[PBEsol] C54 TiGe2 in Fddd, (100) surface, 3.8 Å film: average DOS within approximately ±0.2 eV of the Fermi level = 0.674 states/eV per atom
[PBEsol] hexagonal GeSb2Te4(10-11) slab in No. 166, film thickness 7.5 Å: average DOS within approximately ±0.2 eV of the Fermi level = 0.656 states/eV per atom
[LDA] TiS2 in No. 164 (remark: doubtful: the average over energy may be far from the value at the Fermi level itself, and can even change the other way): average DOS within approximately ±0.2 eV of the Fermi level = 0.208 states/eV per atom
[r2SCAN+rVV10] Hf2TiC3 in No. 139: average DOS within approximately ±0.2 eV of the Fermi level = 0.123 states/eV per atom
[PBEsol] LiAuCuIn in No. 216: average DOS within approximately ±0.2 eV of the Fermi level = 0.258 states/eV per atom, average electron speed at the Fermi level = 12.33 10⁵ m/s
[rev-vdW-DF2] CoCrS2Br2 in No. 25, sheet, 1 ML (remark: doubtful): average DOS within approximately ±0.2 eV of the Fermi level = 0.214 states/eV per atom, spin polarization near the Fermi level = 38.57 %
[r2SCAN] LuAuGe(11-20) slab in No. 186, film thickness 6.7 Å: average DOS within approximately ±0.2 eV of the Fermi level = 0.514 states/eV per atom
[PBEsol] PtSn4 in No. 68: average DOS within approximately ±0.2 eV of the Fermi level = 0.318 states/eV per atom